Calculated properties

monoclinic gallium indium nitride (Ga2In3N5) (space group No. 12) by LAK -> calculated band gap 1.36 eV
RbHgTlCl6 (space group P312), on the lattice of CsHgTlCl6 by r2SCAN -> mean electron mass 0.98 m_e
tetragonal Zn-Y-Pd compound ZnY2Pd3 (space group No. 123), -2% biaxial strain in the (001) plane by PET-OMat-S (machine-learned potential) -> volume 19.0 Å³/atom
monoclinic lithium rhodium silicide (LiRhSi2) (space group No. 11), on the lattice of MgRhSi2 by PBEsol -> mean distance to the nearest neighbour 2.473 Å, mean distance from the Li site to its 13 nearest neighbours 3.019 Å
tetragonal U-Ir-Sn compound U2Ir2Sn (space group No. 127) by PBEsol -> density 16.22 g/cm³, mean distance to the nearest neighbour 2.782 Å, lattice constant a 7.580 Å, lattice constant c 3.490 Å, mean distance from the Ir site to its 9 nearest neighbours 2.872 Å
orthorhombic Ti-Pt compound Ti2Pt3 (space group No. 63) by r2SCAN -> volume 15.6 Å³/atom
tetragonal CaBa2NAs (space group No. 123), on the lattice of Sr2CaNAs by r2SCAN -> calculated band gap 0.00 eV
ScInTe2 (space group R-3m) by r2SCAN -> energy of formation -1.01 eV/atom
triclinic C10H12N4O5Se (space group No. 1) by rVV10 (remark: doubtful: two programs disagree under rVV10) -> hole mass (harmonic mean over directions) 5.074 m_e
tetragonal Fe-Ir-In compound FeIr4In3 (space group No. 123) by PBEsol -> density of states within about 0.2 eV of the Fermi level 0.459 states/eV per atom, spin polarisation near the Fermi level -17.24 %, shear modulus (Hill average) 72.77 GPa, Young's modulus (Hill average) 196.1 GPa, elastic constant C11 292.3 GPa, elastic constant C12 151.5 GPa
monoclinic SnGeSe2 (space group No. 6), +1.5% uniaxial strain along [010] by r2SCAN+rVV10 -> longest distance from Se to its first shell of neighbours 2.780 Å, mean transverse strain -0.626 %
tetragonal La-Co-Sn compound La5CoSn (space group No. 123), -3.6% biaxial strain in the (001) plane, other dimensions held by PBEsol -> reflectance at 589 nm 63.79 %, refractive index at 589 nm 2.888, extinction coefficient at 589 nm 4.097, refractive index at 193 nm 0.912, extinction coefficient at 193 nm 2.149
Ge3SeTe2 (space group Pmmn) by PET-OMat-S (machine-learned potential) -> volume 26.4 Å³/atom
rhombohedral Sn6NO (space group No. 148), on the lattice of V6NO by PET-OMat-S (machine-learned potential) -> bulk modulus 421 GPa
Rh6CuNiGa8 (space group I4/mmm) by PBEsol -> density 10.19 g/cm³, mean distance to the nearest neighbour 2.565 Å, lattice constant a 4.200 Å, lattice constant c 23.98 Å, mean distance from the Ni site to its 8 nearest neighbours 2.532 Å
NbCo4Ge3 (space group I4/mmm) by r2SCAN (remark: doubtful: it relaxed to a cell whose proportions differ from the given one's by over 8%; without LO-TO splitting) -> top optical phonon 261 cm-1
monoclinic V-Fe-Pd-Ni compound VFePdNi (space group No. 10) by PBEsol (remark: without LO-TO splitting) -> top optical phonon 292 cm-1
tetragonal InAl3Zn4Rh4Ir4 (space group No. 111) by r2SCAN -> lattice constant a 6.015 Å, lattice constant c 6.092 Å, density 12.34 g/cm³, mean distance to the nearest neighbour 2.586 Å
orthorhombic zirconium iridium silicide (ZrIr2Si) (space group No. 63) by vdW-DF2 -> density of states within about 0.2 eV of the Fermi level 0.579 states/eV per atom
tetragonal Ba-Ag-Al compound BaAgAl6 (space group No. 123) by WC -> density of states within about 0.2 eV of the Fermi level 0.287 states/eV per atom
hexagonal plutonium ruthenium boride (PuRu3B2) (space group No. 191) by HSE06 -> net moment 0.68 μB/atom
ZrGa2-type Al2Ti, at 1.5 GPa by r2SCAN -> density of states within about 0.2 eV of the Fermi level 0.399 states/eV per atom
Co3Ru2Cu2 (space group C2/m) by MACE-MPA-0 (machine-learned potential) (remark: without LO-TO splitting) -> top optical phonon 242 cm-1
hexagonal Ga5Sb3S (space group No. 193) by PET-OMAD-S (machine-learned potential) -> energy of formation 0.01 eV/atom